Nb6CN2 (P312) was studied in r2SCAN, where its DOS within ~0.2 eV of EF equals 0.310 states/eV per atom.

Within PBE, ZnSiN2 (P-6m2) (at 4 gigapascals) is found to have a DOS within ~0.2 eV of EF of 0.367 states/eV per atom and a Fermi velocity averaged over the Fermi surface of 3.792 10⁵ m/s.

Within revPBE, L12 Fe3Pd (Pm-3m) is found to have a DOS within ~0.2 eV of EF of 1.177 states/eV per atom, a Fermi velocity averaged over the Fermi surface of 2.961 10⁵ m/s, an electron spin polarization in an energy window around EF of -74.50 % and a maximum site-projected spin moment of 2.775 Bohr magnetons.

Ru3Ni (Pmmm) (biaxial ε∥ = +2%, (001) plane) was studied in PBEsol, where its DOS within ~0.2 eV of EF equals 1.220 states/eV per atom, its Fermi velocity averaged over the Fermi surface equals 3.751 10⁵ m/s, its ΔE vs. the undeformed cell equals 18.14 meV/atom and its mean in-plane stress (negative in compression) equals 11.51 GPa.

GaBSb2 (R3m) (at 3 gigapascals) was studied in r2SCAN, where its DOS within ~0.2 eV of EF equals 0.030 states/eV per atom.

Within PBEsol, VTaTiC3 (P3m1) is found to have a DOS within ~0.2 eV of EF of 0.333 states/eV per atom, an unscreened plasma energy averaged over polarisation directions of 4.580 eV, an in-plane Drude plasma frequency of 4.673 eV, a ħω_p,c of 4.387 eV, a direction-averaged ρλ of 11.88 10⁻¹⁶ Ω m² and a basal-plane resistivity scaling figure of merit (ρ0λ) of 11.45 10⁻¹⁶ Ω m².

Ga2NAs (P3m1) (biaxial ε∥ = +0.5%, (10-10) plane) was studied in SCAN, where its DOS within ~0.2 eV of EF equals 0.135 states/eV per atom.

Ti4Si3Ge (P2/m) was studied in PBE, where its DOS within ~0.2 eV of EF equals 0.518 states/eV per atom.

TiNbO4 (Cmmm) was studied in AM05, where its DOS within ~0.2 eV of EF equals 0.594 states/eV per atom.

Mn3Zn2In (P4/mmm) (on the lattice of Mn3Zn2Al) was studied in PBE, where its DOS within ~0.2 eV of EF equals 0.659 states/eV per atom, its electron spin polarization in an energy window around EF equals -42.53 % and its maximum site-projected spin moment equals 2.816 Bohr magnetons.

Within PBEsol, Nb4MoCN4 (R3m) is found to have a DOS within ~0.2 eV of EF of 0.446 states/eV per atom.

Within r2SCAN, FeB-type LaSi (Pnma) is found to have a DOS within ~0.2 eV of EF of 0.829 states/eV per atom.

Ca2MnCoO6 (P4/mmm) was studied in LDA, where its DOS within ~0.2 eV of EF equals 0.601 states/eV per atom, its electron spin polarization in an energy window around EF equals 15.34 % and its maximum site-projected spin moment equals 2.203 Bohr magnetons.

CsCl-type NiMn was studied in PBEsol, where its DOS within ~0.2 eV of EF equals 0.769 states/eV per atom, its Fermi velocity averaged over the Fermi surface equals 3.511 10⁵ m/s, its electron spin polarization in an energy window around EF equals -63.74 % and its maximum site-projected spin moment equals 3.419 Bohr magnetons.

AgVTe2 (R-3m) was studied in PBEsol (remark: not the ground state), where its DOS within ~0.2 eV of EF equals 0.891 states/eV per atom, its Fermi velocity averaged over the Fermi surface equals 1.683 10⁵ m/s, its electron spin polarization in an energy window around EF equals 90.41 %, its maximum site-projected spin moment equals 2.022 Bohr magnetons, its unscreened plasma energy averaged over polarisation directions equals 2.386 eV and its in-plane Drude plasma frequency equals 2.602 eV.

Within PBE, NaLiNbO2 (P3m1) (at 7.5 gigapascals) is found to have a DOS within ~0.2 eV of EF of 0.332 states/eV per atom.